We ran GGA-PBE on Rh2Sb3 (space group #194) and found that its mass density is 8.81 g cm⁻³, its energy above the lowest-energy combination of other phases is 139 meV per atom, its cohesive energy Ec is 4.22 eV/atom and its DOS(EF) is 0.48 per eV per atom.
We ran r²SCAN on Ag2CdFe2S5 (space group Cc) and found that its mass density is 4.57 g cm⁻³, its energy above the lowest-energy combination of other phases is 30 meV per atom and its cohesive energy Ec is 3.58 eV/atom.
When ordered Rb0.5K0.5SnBi (space group #156) is calculated with HSE, the mass density is 5.38 g cm⁻³ and the energy above the lowest-energy combination of other phases is 0 meV per atom.
We ran r²SCAN on GdScMg6 (space group Fm-3m) and found that its mass density is 2.98 g cm⁻³, its cohesive energy Ec is 2.35 eV/atom and its DOS(EF) is 0.673 per eV per atom.
When Mn2Hf3O8 (space group #166) is calculated with GGA-PBE, the mass density is 7.39 g cm⁻³, the energy above the lowest-energy combination of other phases is 162 meV per atom and the cohesive energy Ec is 6.67 eV/atom.
We ran r²SCAN on MnRhGe (space group #189) and found that its mass density is 8.63 g cm⁻³, its cohesive energy Ec is 4.71 eV/atom and its DOS(EF) is 0.27 per eV per atom.
We ran r²SCAN on TlBe2(BO3)F2 (space group #155) and found that its mass density is 4.74 g cm⁻³, its energy above the lowest-energy combination of other phases is -26 meV per atom and its cohesive energy Ec is 5.69 eV/atom.
We ran r²SCAN+U+rVV10 on K3Fe2Cl7F2 (space group #8) and found that its mass density is 2.74 g cm⁻³.
When RbLaI2Br2 (space group #166) is calculated with r²SCAN, the mass density is 4.17 g cm⁻³, the energy above the lowest-energy combination of other phases is 69 meV per atom and the cohesive energy Ec is 3.59 eV/atom.
When Na3LaAl2P4 (space group #10) is calculated with r²SCAN, the mass density is 2.83 g cm⁻³, the energy above the lowest-energy combination of other phases is 29 meV per atom and the cohesive energy Ec is 3.67 eV/atom.
When NiZnB (space group #63) is calculated with r²SCAN, the mass density is 7.55 g cm⁻³, the energy above the lowest-energy combination of other phases is 78 meV per atom, the cohesive energy Ec is 4.24 eV/atom and the DOS(EF) is 0.22 per eV per atom.
When cubic CaAuBi is calculated with r²SCAN, the mass density is 8.99 g cm⁻³, the energy above the lowest-energy combination of other phases is -102 meV per atom, the cohesive energy Ec is 3.41 eV/atom and the DOS(EF) is 0.09 per eV per atom.
We ran r²SCAN on Li2RuNbO6 (space group R3) and found that its mass density is 4.96 g cm⁻³, its energy above the lowest-energy combination of other phases is 23 meV per atom and its cohesive energy Ec is 5.40 eV/atom.
When Rb2CuTaSe4 (space group Fddd) is calculated with r²SCAN, the mass density is 4.81 g cm⁻³, the energy above the lowest-energy combination of other phases is -148 meV per atom and the cohesive energy Ec is 4.07 eV/atom.
We ran r²SCAN on Cr2CoB2 (space group Immm) and found that its mass density is 6.96 g cm⁻³, its energy above the lowest-energy combination of other phases is 71 meV per atom, its cohesive energy Ec is 5.08 eV/atom and its DOS(EF) is 0.83 per eV per atom.
When Os8IrCu (space group #160) is calculated with GGA-PBE, the mass density is 20.85 g cm⁻³, the cohesive energy Ec is 7.78 eV/atom and the DOS(EF) is 0.74 per eV per atom.
We ran r²SCAN+rVV10 on Y4BiO4I (space group #123) and found that its mass density is 6.43 g cm⁻³, its cohesive energy Ec is 6.34 eV/atom and its DOS(EF) is 0.18 per eV per atom.
When KPt3P (space group #129) is calculated with r²SCAN, the mass density is 12.04 g cm⁻³, the cohesive energy Ec is 4.70 eV/atom and the DOS(EF) is 0.22 per eV per atom.
We ran r²SCAN on EuCuTeF (space group #129) and found that its mass density is 7.44 g cm⁻³ and its cohesive energy Ec is 4.36 eV/atom.
When bismuth manganese oxynitrate (space group #149) is calculated with r²SCAN+U+rVV10, the mass density is 6.58 g cm⁻³ and the energy above the lowest-energy combination of other phases is -17 meV per atom.
When tantalum tetrachloride (space group #12) is calculated with r²SCAN+rVV10, the mass density is 4.43 g cm⁻³, the energy above the lowest-energy combination of other phases is 2 meV per atom and the cohesive energy Ec is 4.35 eV/atom. In the lab, it shows a density of 4.35 g/cm³ (monoclinic).
When ThNiAsN (space group #129) is calculated with r²SCAN, the mass density is 9.16 g cm⁻³, the energy above the lowest-energy combination of other phases is -113 meV per atom, the cohesive energy Ec is 5.86 eV/atom and the DOS(EF) is 0.38 per eV per atom.
We ran r²SCAN+rVV10 on Ag4(AsO4)Cl (space group #4) and found that its mass density is 6.53 g cm⁻³, its energy above the lowest-energy combination of other phases is 13 meV per atom and its cohesive energy Ec is 3.58 eV/atom.
We ran r²SCAN+rVV10 on Si9Sb (space group #10) and found that its mass density is 2.92 g cm⁻³, its energy above the lowest-energy combination of other phases is 66 meV per atom and its cohesive energy Ec is 4.55 eV/atom.
When MgBe2N2 (space group Fddd) is calculated with GGA-PBE, the mass density is 2.93 g cm⁻³, the energy above the lowest-energy combination of other phases is 103 meV per atom and the cohesive energy Ec is 4.83 eV/atom.
When Tl2EuF8 (space group #139) is calculated with r²SCAN+rVV10, the mass density is 7.16 g cm⁻³, the cohesive energy Ec is 3.97 eV/atom and the DOS(EF) is 0.57 per eV per atom.
When SnW3O9 (space group #63) is calculated with r²SCAN, the mass density is 7.39 g cm⁻³, the energy above the lowest-energy combination of other phases is 68 meV per atom, the cohesive energy Ec is 6.14 eV/atom and the DOS(EF) is 0.27 per eV per atom.
We ran r²SCAN+D4 on zinc molybdate (space group #152) and found that its mass density is 3.60 g cm⁻³ and its energy above the lowest-energy combination of other phases is 64 meV per atom. Experimentally, ZnMoO4 (P-1) has a density of 4.34 g/cm³.
When RbMgZrF7 (space group #11) is calculated with r²SCAN, the mass density is 4.27 g cm⁻³ and the cohesive energy Ec is 5.21 eV/atom.
When RbYMg2Se4 (space group #166) is calculated with r²SCAN+rVV10, the mass density is 3.95 g cm⁻³, the energy above the lowest-energy combination of other phases is 44 meV per atom and the cohesive energy Ec is 4.17 eV/atom.
When Ba3Cu2Te4 (space group I-42d) is calculated with GGA-PBE, the mass density is 6.06 g cm⁻³, the energy above the lowest-energy combination of other phases is 85 meV per atom and the cohesive energy Ec is 3.63 eV/atom.
We ran GGA-PBE on ScWB4 (space group #71) and found that its mass density is 8.27 g cm⁻³, its cohesive energy Ec is 6.91 eV/atom and its DOS(EF) is 0.28 per eV per atom.